Computed values

| Crystal | Symmetry | Method | Energy of exfoliation [meV/Å^2] | non-dispersion part of the exfoliation energy [meV/Å^2] |
|---|---|---|---|---|
| SnGd2I2 | #164 | r²SCAN+rVV10 | 12.6 | 1.9 |